First-principles data

Q: What does HSE06 give for a C atom (bonded to 3 Si at 1.96 to 1.97 Å; 0.0 Å from the defect's centre; 0.4 Å into the amorphous SiO2 from the interface at the Si face (0001) of 4H-SiC) at a C dangling bond (backed by three Si, a C adatom on the hollow site) (charge 0; spin moment 1 μB; 0.4 Å into the amorphous SiO2 from the interface at the Si face (0001) of 4H-SiC) in a stack of 4H-SiC with SiO2 films on its polar faces (model 4) (remark: one small model of the interface)?
A: The IAO-derived net atomic charge q(C) in the ground state is -0.68 e.